Computed values

a Si vacancy near the interface of SiO2 on relaxed Si0.25Ge0.75(001), 1.0 Å into the Si0.25Ge0.75 from interface 1, at a site bonded to 1 Ge + 1 O + 2 Si
functional: hybrid DFT (HSE06)
remark: one site in one model; its rebonding leaves an atom further out short of a bond; this method missed its lab check
isotropic Ge-73 hyperfine coupling constant of the atom with the largest spin density, charge state +1: -90.4 MHz